We ran r²SCAN on an extra Ge atom in amorphous SiOCN with 11% H (charge +2, mean over cells' lowest sites) (remark: this method missed its lab check; the glass is a bond-switching model) and found that its separation of the germanium atom from its closest neighbor is 2.04 Å.
When Ge on As's site at the As core of the 90° Shockley partial in GaAs in F-43m (Burgers vector 1/6⟨112⟩, line along ⟨110⟩, glide plane (111), core structure: glide set, with the double-period reconstruction, one defect per 16.0 Å of line) is calculated with r²SCAN, the shortest interatomic distance to Ge at the core in charge state -1 is 2.39 Å, the Löwdin Q(Ge), core site, charge state -1 is -0.02 e, the separation between the most favourable binding site and the centre of the dislocation core in charge state -1 is 0.7 Å and the excess Voronoi volume, in the undecorated dislocation core, of the lowest-energy site for defect charge -1 is 2.9 %.